Calculated properties

Compound & Symmetry & Case & Theory & Remark & Result \\
\hline
ZrTi2O6 & P1 & - & DFT-r2SCAN & signs depend on the cell's orientation & piezoelectric stress constant (e$_{11}$) -0.48 C m⁻²; piezoelectric stress constant (e$_{12}$) -0.74 C m⁻²; piezoelectric stress constant (e$_{13}$) -0.48 C m⁻²; piezoelectric stress constant (e$_{14}$) 0.07 C m⁻²; piezoelectric stress constant (e$_{15}$) -0.09 C m⁻²; piezoelectric stress constant (e$_{16}$) -0.02 C m⁻² \\
cesium ytterbium chloride (CsYbCl$_3$) & #221 & - & DFT-HSE06 & - & electronic part of the relative permittivity (ε$_{el}$) 2.82; refractive index (RI) 1.68; birefringence Δn 0.000; reflectance in the transparent region below the gap 0.064; electronic polarizability 13.9 Å³ per formula unit \\
titanium silicide (Ti$_3$Si) & #86 & - & DFT-r2SCAN & - & 1D u$_{rms}$(Ti) at 298 K 0.075 angstrom; 1D u$_{rms}$(Si) at 298 K 0.070 angstrom \\
CuSbSe$_3$ & #36 & - & r2SCAN+rVV10 & has imaginary modes & most negative vibrational frequency of the lattice -10 cm⁻¹; maximum phonon wavenumber 243 cm⁻¹ \\
potassium silver arsenide (K$_2$AgAs) & #63 & - & r2SCAN and r2SCAN+rVV10 & - & maximum polar-mode LO frequency ω$_{LO}$ 241 cm⁻¹ \\
rock-salt PbTe & Fm-3m & at 300 K & r2SCAN+rVV10 & - & cubic anharmonic force as a percentage of the harmonic force at classical thermal displacements 27; 4ph percentage of the scattering rate of heat-carrying modes 21; percentage contribution of tunneling to thermal conductivity 5 \\
BaVAs2O8 & P21/c & - & r2SCAN+U & - & 1D u$_{rms}$(Ba) at 0 K 0.042 angstrom; 1D u$_{rms}$(V) at 0 K 0.041 angstrom; 1D u$_{rms}$(As) at 0 K 0.037 angstrom; 1D u$_{rms}$(O) at 0 K 0.064 angstrom \\
VBO4 & I-4 & - & DFT-r2SCAN & signs depend on the cell's orientation & electrooptic constant r$_{13}$ 3.52 pm/V; electrooptic constant r$_{51}$ 2.94 pm/V; electrooptic constant r$_{63}$ -1.47 pm/V; electrooptic constant r$_{41}$ -1.14 pm/V \\
Mn5Si3-type V$_5$Si$_3$ & - & - & DFT-r2SCAN & - & F$_{vib}$(50 K) 53 meV per atom; F$_{vib}$(100 K) 52 meV per atom; F$_{vib}$(200 K) 43 meV per atom; F$_{vib}$(298 K) 25 meV per atom; F$_{vib}$(600 K) -68 meV per atom; F$_{vib}$(1000 K) -249 meV per atom \\
AgPtAsS2 & Cmc21 & electrons & HSE06 with spin–orbit coupling & - & thermoelectric power (TEP) at 600 K with doping of 1e+18 per cubic centimetre -566 μV K⁻¹; thermoelectric power (TEP) at 600 K with doping of 1e+19 per cubic centimetre -375 μV K⁻¹; thermoelectric power (TEP) at 600 K with doping of 1e+20 per cubic centimetre -205 μV K⁻¹; thermoelectric power (TEP) at 600 K with doping of 1e+21 per cubic centimetre -92 μV K⁻¹ \\
platinum silicide (Pt$_2$Si) & #139 & - & DFT-r2SCAN & - & transition temperature T$_c$ calculated with μ* set to 0.10 0.00 K; transition temperature T$_c$ calculated with μ* set to 0.16 0.00 K \\
Cu2HgSiS4 & I-42m & - & DFT-r2SCAN & - & temperature derivative of the valence band maximum energy at 300 K without thermal expansion 0.08 meV/K; VBM ZPR (fixed lattice) 29 meV; fixed-lattice ΔE$_{VBM}$(300 K) 45 meV \\
Ge$_2$O$_3$ & #148 & electrons in the conduction band & r2SCAN with spin–orbit coupling & - & maximum PF/τ at 300 K 26 ×10¹⁰ W/(m K² s); maximum PF/τ at 600 K 47 ×10¹⁰ W/(m K² s); maximum PF/τ at 900 K 62 ×10¹⁰ W/(m K² s) \\
BaAgSeF & #129 & Ba 3d photoelectron line, reference: barium, in space group 229 & DFT-r2SCAN & - & core-level-to-VBM binding energy difference 779.85 eV; core-level shift -0.65 eV; initial-state contribution to the core-level shift -2.35 eV; final-state contribution to the CLS 1.70 eV \\
InAlN2 & Pna21 & electrons & r2SCAN with spin–orbit coupling & - & thermoelectric power (TEP) at 300 K with doping of 1e+18 per cubic centimetre -299 μV K⁻¹; thermoelectric power (TEP) at 300 K with doping of 1e+19 per cubic centimetre -125 μV K⁻¹; thermoelectric power (TEP) at 300 K with doping of 1e+20 per cubic centimetre -34 μV K⁻¹ \\
calcium ruthenium oxide (Ca$_2$Ru$_2$O$_7$) & #46 & at 300 K & DFT-r2SCAN & - & cubic anharmonic force as a percentage of the harmonic force at classical thermal displacements 16; 4ph percentage of the scattering rate of heat-carrying modes 23; percentage contribution of tunneling to thermal conductivity 34 \\